Computed values

Formula & System & Method & Remark & Result \\
\hline
amorphous SiO2 & reaction Si-O + H2S → Si-SH + H-O of one molecule with one Si-O bond, at the bond with the lowest transition state found & r2SCAN+rVV10 & barely checked against measurements; a learned potential made the glass; probably about 0.2 eV too low, to judge by coupled cluster on molecules & activation barrier (from the molecule's lowest state beside the bond) 1.41 eV \\
clean Si(001)-2×1 & reaction PH3(g) → PH2* + H* (dissociative adsorption) at the two atoms of one dimer (bare Si and bare Si), 2.36 nm² cell & rev-vdW-DF2//r2SCAN+rVV10 & r2SCAN+rVV10 missed its lab check on barriers & activation barrier (from the adsorbed state) 0.69 eV; transition-state energy (relative to the separated reactants) -0.45 eV; reverse barrier 1.70 eV \\
amorphous Si$_{3}$N$_{4}$ with surface densities of 4.3 NH$_{2}$ and 4.3 NH per nm² & reaction Si(OH)(OtBu)3 → C12H27O4Si* + H* (by O-H scission, opening one of the surface's Si-N bonds; Si(OH)(OtBu)3 = tris(tert-butoxy)(hydroxy)silane), 1.16 nm² supercell & rev-vdW-DF2//r2SCAN+rVV10 & r2SCAN+rVV10 missed its lab check on barriers; a lower path may exist; crowded by its periodic images; its edge-sharing tetrahedra may be unusually reactive; one patch of a glass that a learned potential made; the slab has a lower form & activation barrier (from the adsorbed state) 0.85 eV; transition-state energy (relative to the separated reactants) -0.46 eV \\